Calculations on an Al substitutional on La in bixbyite La2O3 (on the 24d site with 6 O neighbours at a mean 2.45 Å) with HSE yield an Al–O nearest-neighbour bond length for charge -2 of 1.84 Å and an Al displacement from the ideal lattice site, charge state -2 of 1.36 Å.